{"formula": "orthorhombic Sm3FeO6", "sg": "Cmc2_1", "xc": "r²SCAN+U", "μ_Fe (excl. 4f moments) [μ_B]": 3.74}
{"formula": "orthorhombic Er2Y5Pd2Te2", "sg": "Imm2", "xc": "DFT (r2SCAN)", "μ_Er (excl. 4f moments) [μ_B]": 0.04}